First-principles data

- monoclinic YGaI₄ (space group No. 12), neutral iodine vacancy (next to 2 Ga and 1 Y), supercell of 36 atoms: rVV10 (remark: doubtful) net spin moment of the cell 1 μB
- MgLaSn (space group P63/mmc), As substituting for Sn, 1 in 12: GGA-PBEsol substitution energy -0.41 eV